Formula, Space group, System, Theory, Remark, Result
gas-phase dissociative electron attachment e⁻ + WF6(NMe3) → WF5(NMe3) + F⁻, -, -, r2SCAN-D4//ωB97X-D3(BJ), not checked against measurements, thermodynamic threshold (T = 0 K) 0.93 eV
polar tetragonal (P4mm) PbZr0.5Ti0.5O3(001) slab between the (001) faces of two short-circuited copper electrodes, -, "17 cation planes thick, ending in (Zr,Ti)O2, ordered alloy, fcc Cu strained to fit the film, abrupt single-domain model", PBEsol on r2SCAN+rVV10 geometries, not checked against measurements; a band edge may be pinned at the Fermi level, electric field across the film thickness (negative when opposing the polarisation) -3.0 MV/cm
(101) surface of α-cristobalite SiO2 with 4.9 Q³ silanols/nm², -, "band of the O-H stretch of weakly hydrogen-bonded OH bonded to Si (the higher in wavenumber of 2 such; one mode per cell) at the reacting site before the step Hf-O-H* + ZrCl4 → Hf-O-ZrCl3* + HCl (earlier: HfCl4 binds at O-H and loses Cl as HCl, then H2O replaces the grafted group's Cl with OH, releasing HCl (three times)), cell area 1.6 nm²", r2SCAN+rVV10, such values missed their lab check in r2SCAN+rVV10; rough for a hydrogen-bonded group, anharmonic vibrational frequency in the Morse approximation 3554 cm-1
[ZrCl3(OH)2(H2O)]⁻(aq), -, singlet octahedral complex, ωB97M-V/SMD//B3LYP-D4 with no outer waters, -, WBI_min(Zr–Cl) 0.59; WBI_max(Zr–Cl) 0.64; lowest Zr–OH Wiberg bond index 0.89; max. WBI(Zr–OH) 0.97; zirconium–water Wiberg bond order (WBO) 0.27
Ru(CH2CHCHCH2)(CO) adsorbate on Ru(0001), -, -, rev-vdW-DF2, -, shortest Ru-Ru bond length at the adsorbate/surface interface 2.37 Å; nearest surface Ru distance from adsorbate C 1.99 Å; nearest surface Ru distance from adsorbate H 1.99 Å; longest C–C bond in the adsorbed species 1.47 Å; carbon–hydrogen bond length in the adsorbate 1.14 Å; longest Ru–C bond in the adsorbed species 2.08 Å
diamond-cubic Ge, No. 227, "substitutional W impurity, neutral defect with 2 unpaired electrons", HSE, "from a small supercell, whose images affect the defect strongly", W self-force constant (same in all directions) 15.7 eV/Å²
Co + Ag system (two neutral atoms in free space), -, for the lowest-energy unrestricted determinant found, scalar-relativistic CCSD(T), "less sure, as one determinant describes the pair poorly; unlike r2SCAN's", net number of unpaired electrons at 1.1 Å 2
scission of chemisorbed RuH(PF3)4 into adsorbed Ru(PF3)4 and adsorbed H on CsCl-type RuSi(110) with Ru/Si termination, -, -, r2SCAN+rVV10//rev-vdW-DF2, "the same calculation in rev-vdW-DF2 missed its lab check; only an estimate, as no saddle converged", activation barrier relative to the adsorbed reactant 0.39 eV
MoO(NH3)Cl* dissociation to MoO(NH3)* and Cl* on the Mo/N termination of β-Mo2N(001), -, -, r2SCAN+rVV10//rev-vdW-DF2, the same calculation in rev-vdW-DF2 missed its lab check, activation barrier relative to the adsorbed reactant 0.75 eV
TiSi(210) surface, No. 62, "outer planes as cut: Si2/Si2/Ti2/Ti2 at depths of 0.0/1.6/1.8/2.3 Å, axes: 6.5 × 3.6 × 5.0 Å", rev-vdW-DF2, not checked against measurements, E_surf (at mid-range chemical potentials) 2.23 J/m^2; E_surf (Si-poor limit) 2.37 J/m^2; E_surf (Si-rich limit) 2.08 J/m^2
the gas-phase dissociative electron attachment e⁻ + SnCl2(NEt2) → SnCl2⁻ + NEt2, -, -, B2GP-PLYP-D3(BJ)//ωB97X-D3(BJ), not checked against measurements, thermodynamic threshold (T = 0 K) -0.48 eV
the gas-phase protolysis Si(CH3)4 + HCl → SiCl(CH3)3 + CH4, -, -, transition-state theory with Eckart tunneling on CCSD(T)//ωB97X-D3(BJ), the same calculation in ωB97M-V missed its lab check on rates, log10 of the high-pressure-limit rate constant (cm³ molecule⁻¹ s⁻¹) at 100 °C -35.7; log10 of the high-pressure-limit rate constant (cm³ molecule⁻¹ s⁻¹) at 200 °C -30.8; log10 of the high-pressure-limit rate constant (cm³ molecule⁻¹ s⁻¹) at 300 °C -27.6; log10 of the high-pressure-limit rate constant (cm³ molecule⁻¹ s⁻¹) at 400 °C -25.3
Mo3Si, No. 223, Si-on-Mo antisite defect, r2SCAN + dilute-defect thermodynamics, not checked against measurements, "low-T effective defect formation energy, E_f^eff, for the on-stoichiometry crystal 1.95 eV"
"Al2O3 (amorphous, initially bare) after HF adsorption to a surface coverage of 2.7 per square nanometer", -, "reaction HF(g) → HF(surface, split or whole), 1.11 nm² surface cell", HSE06//r2SCAN+rVV10, "not checked against measurements; a rebuilt layer, which a real surface needn't reach; one patch of a glass that a learned potential made", average ΔE of reaction over the coverage range from zero to the present coverage -2.17 eV; mean reaction energy between 0.9 nm⁻² and this coverage -1.98 eV
"gas-phase electron–OsO2F collision process yielding the OsOF⁺ fragment ion, a neutral O atom and 2 free electrons", -, -, CCSD(T)//ωB97X-D3(BJ), not checked against measurements; some of this molecule's thresholds have a large triples correction; a ground state's spin is unsure, thermodynamic threshold (T = 0 K) 15.63 eV
missing O atom near the interface of amorphous La2O3 with amorphous SiO2, -, "6.1 Å into the amorphous La2O3 from interface 1, total charge +1, reaction: H in the O vacancy → the vacancy + H on a nearby anion", HSE, one path at one site in one model; may include a change elsewhere in the stack; a lower spin state wasn't relaxed; not checked against measurements, "E_a,fwd 2.32 eV; reverse barrier 0.71 eV; total-energy change from initial to final state 1.61 eV"
HF-mediated hydrolytic cleavage of the Si–F bond of Si(OH)F2-F in water, -, "with 3 extra explicit water molecules and 1 M etchant, via an associative route", ωB97M-V/C-PCM//B3LYP-D4, this method missed its lab check, "overall free-energy barrier ΔG‡ (25 °C, largest climb from the reactants or any earlier minimum, even an off-pathway one) 69.4 kJ mol⁻¹; log10 k (Eyring, per bond, k in s⁻¹, 25 °C, 1 M etchant) 0.6"
a-In–Ga–Zn–O with cation ratio In:Ga:Zn = 10:1:1, -, "O atom (bonded to 4 In; 3.06 Å from the defect) at interstitial H (charge -1; as H on metal; nearest metals In at 1.8 Å, In at 1.8 Å, In at 3.2 Å, In at 3.3 Å and In at 3.5 Å)", r²SCAN, such values missed their lab check; a learned potential made the glass; usually not the lowest form at this charge; includes a lasting rearrangement of the glass, ¹⁷O quadrupole coupling C_Q (eQV_zz/h) -2.84 MHz; quadrupolar asymmetry parameter η_Q 0.52
clean Ru(0001) compared with amorphous HfO2 with an OH density of 6.7 nm⁻², -, "initial uptake of tetrakis(dimethylamido)hafnium after the inhibitor 1,3-dimethylimidazol-2-ylidene (100 Pa; a layer with a one-molecule gap in each cell wherever it stays), precursor partial pressure 10 Pa", transition-state theory on r2SCAN+rVV10 (no better than guessing on published processes), "this method missed its lab check on sticking probabilities; first steps on ideal surfaces, not a film's selectivity; one patch of a glass that a learned potential made; this approach missed its lab check on selectivity; uptake on Ru(0001) is rough", log10 uptake rate on Ru(0001) minus log10 uptake rate on HfO2 at 150 °C -11.9; log10 uptake rate on Ru(0001) minus log10 uptake rate on HfO2 at 250 °C -11.7; log10 uptake rate on Ru(0001) minus log10 uptake rate on HfO2 at 350 °C -11.5
CH2NCH2(a) → CH2NCH(a) + H(a) on the Si-terminated (112) face of the tetragonal polymorph of MoSi2, -, -, r2SCAN+rVV10//rev-vdW-DF2, not checked against measurements, "surface reaction energy ΔE, each adsorbate in its own cell 0.27 eV"
"one Cr atom on free-standing pristine monolayer h-BN, at 4% biaxial tension", -, "adatom binding site, substrate supercell of 72 atoms", r2SCAN+rVV10, -, HOMO energy referenced to vacuum at the atom-bearing face -3.71 eV; lowest unoccupied eigenvalue aligned to the electrostatic vacuum potential on the atom's side -1.67 eV
otherwise H-covered 3C-SiC(001)-2×1, -, "band of the Si-H stretch of SiH bonded to two C and Si (one mode per cell) at the reacting site before the step C2H2(g) → C2H2* (at the two atoms of one dimer (bare Si and bare Si)), 1.5 nm² cell", r2SCAN+rVV10, -, "harmonic vibrational wavenumber ν̃ 2214 cm-1; anharmonic vibrational frequency in the Morse approximation 2135 cm-1; harmonic freq. (deuterated, H → D) 1592 cm-1"
surface reaction NH3(ads) + F(ads) → NH2(ads) + HF(ads) on Mo(111), -, -, rev-vdW-DF2, this method missed its lab check; a lower minimum lies just before the saddle, transition-state energy relative to the separately adsorbed reactants 0.93 eV
Mo_Al at the Σ5 (310)[001] STGB of CsCl-type RuAl, -, "substituted for the most compressed Al atom, one solute atom per 0.84 nm² of grain boundary", r²SCAN, not checked against measurements, ΔE_seg from a substitutional site in bulk RuAl (negative = attractive) 1.02 eV